DFT results

PBE predicts that Sn3Pd2NiEr3 (P-62m, No. 189) has an enthalpy of formation of -0.86 eV/atom. PBE predicts that InYBa2Se2S3 (Cmc21, No. 36) has an enthalpy of formation of -1.72 eV/atom. In experiments on V2O5 (Pmmn), the density is 3.4 g/cm³ (given as relative density) and the cohesive energy is 5.68 eV per atom (atomization enthalpy at 298 K, from measured heats, thermochemical cycle). r2SCAN gives V2O5 (vanadium pentoxide) (Cm, No. 8) (non-spin-polarized) a D_calc of 3.04 g/cc and a crystal binding energy relative to isolated atoms of 5.73 eV/atom. r2SCAN gives NiHfSi (Pnma, No. 62) (non-spin-polarized) an enthalpy of formation of -0.91 eV/atom. r2SCAN predicts that Hg4CuNi (P4/mmm, No. 123) has a magnetization M of 0.00 μB per atom. r2SCAN predicts that Na8Sr3MgNi4F24 (P1) (remark: the magnetic order is undecided) has a magnetization M of 0.20 μB per atom. r2SCAN+D4 gives H2Cl2O5 (Cmc21, No. 36) a volume of 13.7 Å³/atom. PBE gives inverse perovskite InSm3N a modulus of elasticity in shear of 57 GPa and a modulus of elasticity in tension of 138 GPa. r2SCAN gives Pb5Au2Tb (P4/mmm, No. 123) a volume of 27.3 Å³/atom. PBE gives BaLiTe2 (P4/nmm, No. 129) a D_calc of 5.15 g/cc, an energy above the convex hull of competing phases of 34 meV/atom, a crystal binding energy relative to isolated atoms of 3.35 eV/atom and a total DOS at the Fermi energy of 0.13 per eV per atom. HSE06 with spin-orbit coupling predicts that Cs2ThCl6 (Fm-3m) has a calculated band gap of 6.31 eV. r2SCAN gives Fe3Cr2Ge2 (R3m, No. 160) an enthalpy of formation of 0.04 eV/atom. r2SCAN predicts that CaGeSi3 (R3m, No. 160) has an enthalpy of formation of -0.27 eV/atom. r2SCAN gives Au2Gd (Fddd, No. 70) a volume of 21.5 Å³/atom. LDA predicts that Al2Fe3Ge3 (P-4n2, No. 118) has a calculated band gap of 0.37 eV. When MnTiO3 (R3c) is measured, the density is 4.68 g/cm³ (LiNbO3 structure (MnTiO3-II)). r2SCAN predicts that MnTiO3 (manganese titanate) (R3c, No. 161) has a D_calc of 4.70 g/cc, an energy above the convex hull of competing phases of 37 meV/atom and a crystal binding energy relative to isolated atoms of 6.08 eV/atom. r2SCAN predicts that NiMgKF7 (C2/m, No. 12) has a volume of 12.3 Å³/atom. r2SCAN predicts that UY2O5 (R-3m, No. 166) has a magnetization M of 0.25 μB per atom. r2SCAN+U gives CoBa2KO4 (C2/c, No. 15) a calculated minimum direct energy gap of 1.28 eV. r2SCAN gives LaRh2Si2 (I4/mmm) an enthalpy of formation of -1.13 eV/atom. PBE predicts that Hf5Y2O13 (P1, No. 1) has a D_calc of 8.72 g/cc, an energy above the convex hull of competing phases of 22 meV/atom and a crystal binding energy relative to isolated atoms of 7.54 eV/atom. an optimally tuned hybrid (PBE-based, with a spin-orbit correction) gives alpha-barium pentafluoroaluminate a calculated smallest vertical gap minus fundamental gap at the optimally tuned hybrid level of 0.00 eV. DD-r2SCANH with spin-orbit coupling predicts that OsCs2O4Cl2 (R3m, No. 160) has a calculated band gap of 4.31 eV. r2SCAN+rVV10 gives Cs2UO4 (cesium uranate) (I4/mmm, No. 139) (non-spin-polarized) a B0 of 56 GPa.